First-principles data

According to rVV10, F (#87) has a lowest optical phonon at the zone centre (negative if imaginary) of -65.95 cm⁻¹.

At the DFT (PBEsol) level, Rh4Ni (#87) (at 10 GPa) shows a lowest optical phonon at the zone centre (negative if imaginary) of 173.2 cm⁻¹.